First-principles data

| Crystal | Space group | Case | Method | Remark | Result |
|---|---|---|---|---|---|
| bare Ge(100), with buckled dimers (p(2×2)) | - | surface Ge atom (bonded to 3 Ge, and to B of the adsorbate; 0.4 Å below the adsorbate-free surface's top heavy atom) beside reacted BCl3 (split into BCl2 (on Ge) and Cl (on Ge)), coverage 0.78 per nm² | r2SCAN ΔSCF on r2SCAN+rVV10 geometries | its lab check passed, but had no case like this; a 3p hole stands in for the 3d one; other products may be lower | core-level Ge 3d5/2 binding energy (from the vacuum level of the adsorbate-free surface, calibrated to one measured line) 33.82 eV; core-level Ge 3d5/2 binding-energy shift (relative to the substrate's own line) 0.02 eV; initial-state part of the Ge 3d5/2 shift (relative to the substrate's own line) -0.11 eV; final-state (screening) part of the Ge 3d5/2 shift (relative to the substrate's own line) 0.13 eV |
| HfSiO4 | I41/amd | Zr on the Hf site | G0W0 from r2SCAN + r2SCAN relaxation energies | less sure for a partly filled d or f shell; may be too deep; the host's gap may be too narrow; not converged with the cell's size; not checked against measurements | transition level above valence band (0/-1) 7.17 eV |
| CCO(ads) on W(110) | - | - | RPBE//rev-vdW-DF2 | the same calculation in rev-vdW-DF2 missed its lab check | formation energy (against CH4(g), H2O(g) and H2(g)) 2.53 eV |
| reduced-density amorphous InGaZnO4 (ρ = 4.75 g cm⁻³) | - | O atom (bonded to 3 In and 1 Ga; 2.45 Å from the defect) at interstitial H (charge -1; as a hydroxyl; nearest metals Zn at 2.4 Å, In at 2.5 Å, Zn at 2.5 Å, Zn at 2.9 Å and Ga at 3.1 Å) | r²SCAN | such values missed their lab check; a learned potential made the glass; metals trap two of the electrons, and in HSE06 such forms are almost never as stable as charge +1 | quadrupole coupling C_Q of ¹⁷O 2.10 MHz; field-gradient asymmetry η 0.45 |
| reaction Mo((CH3)3CN)2(N(CH3)2)2* → Mo((CH3)3CN)2(CH3NCH2)(N(CH3)2)* + H* on Mo(321) | - | - | rev-vdW-DF2 | this method missed its lab check; only an estimate, as no saddle converged; further bonds break past the saddle | activation barrier from the adsorbed reactant 0.44 eV; energy of the transition state relative to the gas-phase reactant -4.17 eV |
| a free-standing (001) film of 6 cation layers cut from anatase (I41/amd) TiO2 | - | 2×2 cell, with 2 × (O added as a peroxide) on each face per 57 Å² cell | PBEsol on r2SCAN+rVV10 geometries | not checked against measurements | surface energy (mean of both faces, relative to the crystal and free O2 at 0 K) 1.03 J/m²; energy change from the bare film (per O added as a peroxide, taking up O2, negative if favorable) -0.120 eV; magnitude of the difference between its faces' vacuum levels 0.01 eV |
| a-Si3N4 with an areal density of 4.3 per nm² for NH2 and 4.3 per nm² for NH | - | benzotriazole adsorbed, 1.16 nm² surface unit cell, gas-phase pressure of 10 Pa | transition-state theory on r2SCAN+rVV10 | not checked against measurements; one patch of a glass that a learned potential made; the slab has a lower form | log10 of the equilibrium fractional coverage by the intact molecule, ignoring reactions (250 °C) -3.4 |
| amorphous SiO2 with 4.1 OH per 100 Å² of surface | - | reaction MoF6 → MoF5* + F* at a full inhibitor layer of (dimethylamino)trimethylsilane (bound by SiMe3(NMe2) + H* → SiC3H9* + C2H7N; 2.8 per nm²), less one molecule per cell,, cell footprint 1.45 nm² | r2SCAN+rVV10 | an unconfirmed saddle; one patch of a glass that a learned potential made; the slab has a lower form | Bader charge of the reacting Si atom at the transition state 3.36 e; Bader charge of the reacting O atom at the transition state -1.35 e; Bader charge of the reacting Mo atom at the transition state 3.16 e; Bader charge of the reacting F atom at the transition state -0.83 e |
| beta-ZrSi | Cmcm | single-crystalline, (001) top surface, I ∥ [100], specularity parameter p = 0 at all surfaces | r2SCAN + a Boltzmann size-effect model | not checked against measurements; its bulk resistivity comes from a calculation that missed its lab check | thin-film resistivity at 295 K (5 nm thick) 49.8 μΩ cm; thin-film resistivity at 295 K (10 nm thick) 32.8 μΩ cm; thin-film resistivity at 295 K (20 nm thick) 23.6 μΩ cm |
| ZB GaAs | - | O on the As site, net charge +1 per defect, number density 1 x 10^20/cm^3, scattering by free charge carriers excluded | HSE06 (partly with r2SCAN force constants) + T-matrix and Boltzmann transport | the same calculation in r2SCAN missed its lab check on dopants that give free carriers; the defect's scattering is probably a little low | lattice thermal conductivity at 300 K (free paths limited by boundaries to 20 nm) 5.42 W/(m K); lattice thermal conductivity at 300 K (free paths limited by boundaries to 100 nm) 10.0 W/(m K); lattice thermal conductivity at 300 K (free paths limited by boundaries to 1000 nm) 16.2 W/(m K) |
| wurtzite GaN with Y on 8.33% of the cation sites | - | (0001) film at -1% biaxial strain, one quasi-random Ga44Y4N48 cell | r2SCAN+rVV10 | - | mean Born effective charge of Ga (perpendicular to c) 2.64 e; mean Born effective charge of Ga (along c) 2.78 e; mean Born effective charge of Y (perpendicular to c) 3.24 e; mean Born effective charge of Y (along c) 3.44 e; mean Born effective charge of N (perpendicular to c) -2.69 e; mean Born effective charge of N (along c) -2.83 e |
| a free-standing (001) film of 6 cation layers cut from tetragonal (P42/nmc) Hf0.5Zr0.5O2 | - | indexed on a 3.6 × 3.6 × 5.2 Å cell, Hf and Zr in alternate planes, with 1 × (O replaced by NH) on each face per 26 Å² cell | r2SCAN+rVV10 | not checked against measurements | spacing between cation layers 1 and 2 (counted from the surface, mean of both faces) 2.604 Å; spacing between cation layers 2 and 3 (counted from the surface, mean of both faces) 2.609 Å; spacing between cation layers 3 and 4 (counted from the surface, mean of both faces) 2.603 Å |
| S at the Σ75 (3 -4 0)/(2 -11 10) 52.2° asymmetric GB in CsCl-type RuAl | - | lowest arrangement found, 3.0 solute atoms per nm² | r²SCAN | the solute changed the boundary's structure | shortest S-Ru distance 2.19 Å; mean Voronoi volume of the S solute atoms 12.8 Å³ |
| bare alpha-Al2O3 (0001) | - | O atom (bonded to C, and to Al of the surface; one of 2 alike) of intact adsorbed CoCp(CO)2, θ = 0.73 nm⁻² | PBEsol ΔSCF on r2SCAN+rVV10 geometries | not checked against measurements; less sure, as electrons probably drifted into a level that the hole pulls down | core-level O 1s binding-energy shift (relative to O bonded to C in gaseous CoCp(CO)2) 0.74 eV |
| pristine copper (111) substrate | - | C atom (bonded to 2 H, O and C) of intact adsorbed EtOH, θ = 1.14 nm⁻² | PBEsol ΔSCF on r2SCAN+rVV10 geometries | not checked against measurements; the hole is probably overscreened in this small cell | core-level C 1s binding-energy shift (relative to C bonded to 2 H, O and C in gaseous EtOH, after adding the adsorbate-free surface's work function) -0.94 eV |
| Cu2O(100) with 5.6 bridging OH/nm² (model of native copper oxide) | - | reaction O-H* + Hf(NMe2)4 → O-Hf(NMe2)3* + HNMe2 (Hf(NMe2)4 = tetrakis(dimethylamido)hafnium) at a full inhibitor layer of bis(dimethylamino)dimethylsilane (bound by SiMe2(NMe2)2 + H* → SiC4H12N* + C2H7N; 1.4 per nm²), less one molecule per cell,, cell footprint 1.43 nm² | optB88-vdW//r2SCAN+rVV10 | not checked against measurements | reaction energy (from the separated reactants to the adsorbed products) -2.33 eV |
| B19 MoIr | - | - | LAK | not checked against measurements | Fermi surface area summed over both spins 44.1 Å⁻²; mean Fermi velocity 6.81 ×10⁵ m/s; density of states at the Fermi level 0.640 states/(eV atom) |
| Si | Fd-3m | constant hydrostatic P = 8 GPa, tension ∥ [111], other σij relaxed, σ and ε referenced to the state under P alone | r²SCAN | - | shortest Si-Si distance (among the unstrained crystal's neighbours, at the highest stress) 2.33 Å; longest Si-Si distance (among the unstrained crystal's neighbours, at the highest stress) 2.73 Å |
| one Sb atom on free-standing pristine monolayer 1H-MoS2 | - | - | r2SCAN+rVV10 | not checked against measurements | barrier to pass through the sheet from where it lands 6.15 eV |
| CH3CH2CH3 adsorbed on Al/Ni-terminated NiAl(110) | - | - | RPBE//rev-vdW-DF2 | the same calculation in rev-vdW-DF2 missed its lab check | adsorption energy (negative if bound) 0.16 eV; formation energy (against CH4(g) and H2(g)) 1.76 eV |
| In-Ga-Zn oxide (amorphous, 1:1:4 metal atomic ratio) | - | O atom (neighbours Zn at 1.92 Å (which has 4 O), Zn at 1.95 Å (4 O), In at 2.15 Å (6 O); 2.3 Å from the defect) at an O vacancy (charge +2; the missing O was bonded to 2 In, 1 Ga and 1 Zn; nearest metals In at 1.9 Å, Zn at 2.0 Å, Ga at 2.4 Å, In at 2.6 Å and Zn at 3.2 Å) | r2SCAN with a full core hole | such values missed their lab check; a learned potential made the glass | shift of the onset of the O K-edge absorption (relative to the same atom without the defect) 0.13 eV; shift of the centroid of the O K-edge absorption (relative to the same atom without the defect) -0.27 eV |
| bare alpha-MoO3(010) | - | ligand transfer O* + MoF6 → O-MoF5* + F*, which hands F to a top Mo atom (originally bonded to 6 O), simulation cell with a 1.29 nm² cross-section parallel to the surface | RPBE//r2SCAN+rVV10 | not checked against measurements; the slab may be too thin | adsorption energy before reaction (negative if bound) 0.36 eV; reaction energy (from the separated reactants to the product) 1.56 eV |
| the gas-phase protolysis MoO2I2 + CH3OH → MoO2(CH3O)I + HI | - | - | ωB97X-D3(BJ) | - | Mo-O distance (new bond in the first product) 1.84 Å; Mo-O Mayer bond order (new bond in the first product) 0.95; Hirshfeld charge on the Mo in the first product 0.88 e; H-I distance (new bond in the second product) 1.61 Å; H-I Mayer bond order (new bond in the second product) 0.99 |
| methylated silica glass (SiCOH) with three Si atoms per methyl group (simulation cell Si30C10O55H30) | - | reaction Si-CH3 + H2 → Si-H + CH4 of one molecule with one Si-CH3 bond, attack on Si bonded to 3 O and 1 C, cleaving one typical 1.83 Å bond to C that carries 3 H and 1 Si, at 110°, 111° and 112° to that bond | transition-state theory on r2SCAN+rVV10 | not checked against measurements; the glass is a bond-switching model; other bonds change too; no tunnelling or back reaction | log10 of the prefactor in s⁻¹ (including the zero-point term, 900 °C) 10.2 |
| the reaction Ru(acac)2(CO)2* → Ru(acac)2(CO)* + CO* on Ru(0001) precovered with 12.6 Si per nm² | - | 1.59 nm² cell, acac: acetylacetonate | rev-vdW-DF2 | this method missed its lab check on clean surfaces' barriers; the layer has a lower arrangement that the search missed; the search may have missed a lower arrangement of the layer; DFT didn't follow the whole path; it binds differently on the clean surface | energy of the transition state less that on the clean surface, both relative to the gas 2.70 eV |
| In-Ga-Zn oxide (amorphous, 2:2:1 metal atomic ratio) | - | In atom (bonded to 5 O at 2.09 to 2.23 Å) (the higher in coupling of 2 such), undefected host, quenched structure no. 5 | HSE06 on r2SCAN geometries | such values missed their lab check, which had only other elements; a learned potential made the glass | quadrupole coupling C_Q of ¹¹⁵In 302 MHz |
| gas-phase reaction Fe(CO)4(py) → Fe(CO)4 + pyridine | - | py: pyridine | a collision-limit estimate on ωB97M-V//PBE0-D3(BJ) | not checked against measurements; unsure, as CCSD(T) disagrees; a ground state's spin is unsure | log10 of an upper bound on the high-pressure rate constant in s⁻¹ (200 °C) 8.5; log10 of an upper bound on the high-pressure rate constant in s⁻¹ (300 °C) 10.5; log10 of an upper bound on the high-pressure rate constant in s⁻¹ (400 °C) 11.9 |
| reaction Ti(N(CH3)2)4* + H* → Ti(N(CH3)2)3* + HN(CH3)2* on Si-terminated C49-TiSi2(021) (axes a < c < b) | - | - | harmonic transition-state theory on RPBE//rev-vdW-DF2 | the saddle is only one stage's, and another may be higher; DFT didn't follow the whole path | log10 of the forward rate constant in s⁻¹ (200 °C, per site at unit coverages) 7.8; log10 of the forward rate constant in s⁻¹ (300 °C, per site at unit coverages) 9.0; log10 of the forward rate constant in s⁻¹ (400 °C, per site at unit coverages) 9.8; log10 of the backward rate constant in s⁻¹ (300 °C, per site at unit coverages) 0.2 |
| AuAl2 | Fm-3m | F trapped at a vacancy of Au, F next to 2 Al, including the vacancy's formation, F taken from HF with release of H2, removed Au referred to the pure element | PBEsol on rescaled r2SCAN geometries | not checked against measurements | solution energy (without zero-point energy) 2.21 eV; solution energy (with zero-point energy from r2SCAN) 2.15 eV |
| In2O3(111) (bixbyite phase, hydroxylated, 3.4 μ-OH/nm²) + 3.4 adsorbed HCl/nm² | - | reaction HCl(g) → HCl(surface, split or whole), simulation cell with a 1.78 nm² cross-section parallel to the surface | HSE06//r2SCAN+rVV10 | not checked against measurements; a rebuilt layer, which a real surface needn't reach | mean reaction energy (from zero up to this coverage) -1.48 eV; mean reaction energy (from 2.3 per nm² up to this coverage) -1.14 eV |
| intralayer Ga interstitial in free-standing monolayer GaTe | - | - | rev-vdW-DF2 | - | most stable charge with Fermi level in mid gap 1 e |
| acetylacetone (enol) adsorbed on bare rutile SnO2(110) | - | non-dissociative adsorption, θ = 0.78 nm⁻² | r2SCAN+rVV10 | depends on the slab's thickness; at best metastable, as a reacted form is lower in r2SCAN+rVV10 | adsorption energy (negative if bound) -2.22 eV |